First-principles data

| compound | symmetry | system | functional | computed smallest valence-to-conduction band gap at the same k-point [eV] |
|---|---|---|---|---|
| Mg2SSe | R-3m | (11-20) surface, 3.8 Å film | HSE06@PBE | 2.829 |
| Al4P2AsSb | R3m | (11-20)-oriented surface, t_film = 8.0 Å | HSEsol | 1.791 |